LAK on r²SCAN geometries run on amorphous In2O3, In atom (bonded to 5 O; to 6 O without the defect; 2.88 Å from the defect) at interstitial H (charge -1; as H on metal; nearest metals In at 1.9 Å, In at 2.1 Å, In at 2.9 Å, In at 3.3 Å and In at 3.4 Å) (remark: such values missed their lab check, which had only other elements; a learned potential made the glass; usually not the lowest form at this charge) finished: QCC C_Q for In-115 = -180 MHz
r²SCAN with semicore states run on amorphous oxide of In and Ga in the atomic ratio 2:1, In atom (bonded to 5 O at 2.07 to 2.20 Å), defect-free, melt-quenched sample 6 (remark: such values missed their lab check, which had only other elements; a learned potential made the glass) finished: QCC C_Q for In-115 = 251 MHz
HSE06 on r²SCAN geometries run on amorphous oxide of In and Zn in the atomic ratio 5:1, In atom (with a share of the trapped electrons; neighbours O at 2.06, 2.15, 2.18 and 2.27 Å; nearest metal In at 2.82 Å; 2.25 Å from the defect) at an O vacancy holding one H (charge -1; as H on metal; the missing O was bonded to 3 In; nearest metals In at 1.7 Å, In at 2.0 Å, In at 2.3 Å, In at 2.9 Å and Zn at 3.4 Å) (remark: such values missed their lab check, which had only other elements; a learned potential made the glass; the structure isn't a minimum in HSE06; it may ionize in a larger cell; metals trap two of the electrons, and in HSE06 such forms are almost never as stable as charge +1) finished: QCC C_Q for In-115 = -279 MHz, EFG asymmetry parameter η = 0.71